DFT results

[GGA-PBEsol] h-BN-like GaN with 16.7% Y substitution on the cation sublattice, layers constrained to be planar, in-plane lattice fixed to that of wurtzite (0001) at 0% biaxial strain, one Ga40Y8N48 special quasirandom structure (remark: not checked against measurements): energy relative to the wurtzite film = 420.2 meV per formula unit
[r²SCAN] h-BN-like AlN with 50% Sc substitution on the cation sublattice, layers constrained to be planar, in-plane lattice fixed to that of wurtzite (0001) at 0% biaxial strain, one Al24Sc24N48 special quasirandom structure (remark: not checked against measurements): energy relative to the wurtzite film = 100.6 meV per formula unit
[r2SCAN+rVV10] h-BN-like AlN with 33.3% Sc substitution on the cation sublattice, layers constrained to be planar, in-plane lattice fixed to that of wurtzite (0001) at -1% biaxial strain, one Al32Sc16N48 special quasirandom structure (remark: not checked against measurements): energy relative to the wurtzite film = 299.2 meV per formula unit
[r²SCAN] h-BN-like AlN with 25% Sc substitution on the cation sublattice, layers constrained to be planar, in-plane lattice fixed to that of wurtzite (0001) at +2% biaxial strain, one Al36Sc12N48 special quasirandom structure (remark: not checked against measurements): energy relative to the wurtzite film = 165.6 meV per formula unit
[r²SCAN] layered hexagonal (held flat) GaN with Sc on 8.33% of the cation sites, clamped to the wurtzite phase's (0001) plane at -2% biaxial strain, one quasi-random Ga44Sc4N48 cell (remark: not checked against measurements): energy relative to the wurtzite film = 603.7 meV per formula unit
[r2SCAN+rVV10] h-BN-like GaN with 16.7% La substitution on the cation sublattice, layers constrained to be planar, in-plane lattice fixed to that of wurtzite (0001) at +1% biaxial strain, one Ga40La8N48 special quasirandom structure (remark: not checked against measurements): energy relative to the wurtzite film = 422.4 meV per formula unit
[r2SCAN+rVV10] hexagonal layered GaN with the atomic layers fixed flat, epitaxial constraint: wurtzite-phase (0001), biaxial strain 0% (remark: not checked against measurements): energy relative to the wurtzite film = 586.3 meV per formula unit
[r²SCAN] h-BN-like Al0.75Sc0.25N with 16.7% Y substitution on the cation sublattice, layers constrained to be planar, in-plane lattice fixed to that of wurtzite (0001) at 0% biaxial strain, one Al28Sc12Y8N48 special quasirandom structure (remark: not checked against measurements): energy relative to the wurtzite film = 246.4 meV per formula unit
[HSE06 on r2SCAN+rVV10 geometries] h-BN-like AlN with 33.3% Gd substitution on the cation sublattice, layers constrained to be planar, in-plane lattice fixed to that of wurtzite (0001) at 0% biaxial strain, one Al32Gd16N48 special quasirandom structure (remark: not checked against measurements): energy relative to the wurtzite film = 369.9 meV per formula unit
[HSE06 on r2SCAN+rVV10 geometries] h-BN-like GaN with 33.3% La substitution on the cation sublattice, layers constrained to be planar, in-plane lattice fixed to that of wurtzite (0001) at +3% biaxial strain, one Ga32La16N48 special quasirandom structure (remark: not checked against measurements): energy relative to the wurtzite film = 261.3 meV per formula unit
[GGA-PBEsol] h-BN-like GaN with 16.7% B substitution on the cation sublattice, layers constrained to be planar, in-plane lattice fixed to that of wurtzite (0001) at -3% biaxial strain, one Ga40B8N48 special quasirandom structure (remark: not checked against measurements): energy relative to the wurtzite film = 448.7 meV per formula unit
[GGA-PBEsol] layered hexagonal (held flat) Al0.67Sc0.33N with La on 16.7% of the cation sites, clamped to the wurtzite phase's (0001) plane at +1% biaxial strain, one quasi-random Al24Sc16La8N48 cell (remark: not checked against measurements): energy relative to the wurtzite film = 177.1 meV per formula unit
[r²SCAN] h-BN-like GaN with 50% Sc substitution on the cation sublattice, layers constrained to be planar, in-plane lattice fixed to that of wurtzite (0001) at -2% biaxial strain, one Ga24Sc24N48 special quasirandom structure (remark: not checked against measurements): energy relative to the wurtzite film = 308.3 meV per formula unit
[HSE06 on r2SCAN+rVV10 geometries] h-BN-like GaN with 16.7% Gd substitution on the cation sublattice, layers constrained to be planar, in-plane lattice fixed to that of wurtzite (0001) at -1% biaxial strain, one Ga40Gd8N48 special quasirandom structure (remark: not checked against measurements): energy relative to the wurtzite film = 494.8 meV per formula unit
[r2SCAN+rVV10] h-BN-like AlN with 8.33% Lu substitution on the cation sublattice, layers constrained to be planar, in-plane lattice fixed to that of wurtzite (0001) at +3% biaxial strain, one Al44Lu4N48 special quasirandom structure (remark: not checked against measurements): energy relative to the wurtzite film = 195.5 meV per formula unit